monolayer H-WTe2 on a polar monolayer of CuInP2S6, √3×√3 on 1×1 cells, rotated by 30°, the polar layer strained to fit, as the polar layer's dipole switches from away from H-WTe2 to toward it
functional: optB86b-vdW
remark: not checked against measurements; sensitive to the choice of valence shells
change in energy: -1.34 meV/Å²

1L-ZrSe$_{2}$ on polar 1L-CuBiP$_{2}$Se$_{6}$, √3 × √3 R30° on 1 × 1, polar layer strained to fit, switching from the away-from-ZrSe$_{2}$ to the toward-ZrSe$_{2}$ dipole state
functional: HSE06-D3(BJ) on r2SCAN+rVV10 geometries
remark: not checked against measurements; probably too large, from the D3 term
change in energy: -1.81 meV/Å²

monolayer of SnS$_{2}$ atop a polar Al$_{2}$Se$_{3}$ monolayer isostructural with α-In$_{2}$Se$_{3}$, 1×1 on 1×1 supercell, polar layer strained to match, on reversing its polarization from pointing away from SnS$_{2}$ to pointing toward it
functional: rev-vdW-DF2
remark: not checked against measurements; rough, as the gap is nearly or fully closed; sensitive to the choice of valence shells
change in energy: -0.84 meV/Å²